crystal	space group	case	method	remark	result
Nb-Mo-Zn compound Nb₂MoZn	P4/mmm, No. 123	(110) surface plane, film 9.2 angstroms in thickness	rev-vdW-DF2	-	density of states within about 0.2 eV of the Fermi level 0.808 states/eV per atom
Mo₂Co₃Si₄ (molybdenum cobalt silicide)	Imm2, No. 44	-	r²SCAN	-	density of states within about 0.2 eV of the Fermi level 0.742 states/eV per atom
V4W3	I4/mmm	(101) surface, 9.1 Å film	v2-sregTM	-	density of states within about 0.2 eV of the Fermi level 1.043 states/eV per atom
V2IrC	R3m	(11-20) surface, 5.6 Å film	PBEsol	-	density of states within about 0.2 eV of the Fermi level 1.022 states/eV per atom
U-Ir compound UIr₃	Pm-3m, No. 221	(111) surface plane, film 4.6 angstroms in thickness	HSEsol	-	density of states within about 0.2 eV of the Fermi level 1.064 states/eV per atom
Bi2SbTe	R-3m	(10-10) surface, 6.6 Å film	HSE06	-	density of states within about 0.2 eV of the Fermi level 0.420 states/eV per atom
Au-Al compound AuAl	P4/nmm, No. 129	(001) surface plane, film 5.3 angstroms in thickness	LDA	doubtful	density of states within about 0.2 eV of the Fermi level 0.294 states/eV per atom
Ba-Au compound BaAu₂	I4₁/amd, No. 141	(110) surface plane, film 9.4 angstroms in thickness	r²SCAN	doubtful	density of states within about 0.2 eV of the Fermi level 0.335 states/eV per atom
NaCl-type ThC (001)	-	film 5.3 angstroms in thickness	rMS-RPBEl	-	density of states within about 0.2 eV of the Fermi level 0.263 states/eV per atom
V4AgGaC2	P-6m2	(11-20) surface, 5.8 Å film	WC	-	density of states within about 0.2 eV of the Fermi level 0.782 states/eV per atom
MgMnSi	P4/nmm	-	PBEsol+SOC	-	density of states within about 0.2 eV of the Fermi level 0.511 states/eV per atom; largest spin moment on one atom 1.809 μB; largest orbital moment on one atom, in size 0.024 μB
Sr₂NiCuP₂ (strontium nickel copper phosphide)	P-6m2, No. 187	(11-20) surface plane, film 9.9 angstroms in thickness	rMS-RPBEl	-	density of states within about 0.2 eV of the Fermi level 0.462 states/eV per atom
ZrTaSi (zirconium tantalum silicide)	I4/mmm, No. 139	-	PBEsol	-	density of states within about 0.2 eV of the Fermi level 0.498 states/eV per atom; shear modulus (Hill average) 66.22 GPa; Young's modulus (Hill average) 175.3 GPa; elastic constant C11 212.9 GPa; elastic constant C12 190.8 GPa; elastic constant C13 85.47 GPa
Pd₃Te₂ (palladium telluride)	R32, No. 155	(0001) surface plane, film 10.6 angstroms in thickness	HSE06	-	density of states within about 0.2 eV of the Fermi level 0.539 states/eV per atom
Ni2SnAs	Pmmn	(001) surface, 19.5 Å film	LDA	-	density of states within about 0.2 eV of the Fermi level 0.594 states/eV per atom
Ir-Cu compound IrCu₃	P6₃/mmc, No. 194	(10-10) surface plane, film 13.4 angstroms in thickness	optB88-vdW	-	density of states within about 0.2 eV of the Fermi level 0.965 states/eV per atom